Calculated properties

Compound & Case & Theory & Remark & Transition level ε(1-/1+) measured down from the CBM [eV] \\
\hline
substitutional nitrogen impurity (N_O) in low-density (5.53 g cm⁻³) amorphous InGaZnO$_{4}$ & at an O site originally bonded to Ga at 1.88 Å, Zn at 1.99 Å, Ga at 2.02 Å, In at 2.31 Å & HSE06 hybrid DFT & a learned potential made the glass; not checked against measurements, and a related check on crystals missed; the RPA puts such levels lower in energy; one site in one model & 0.79 \\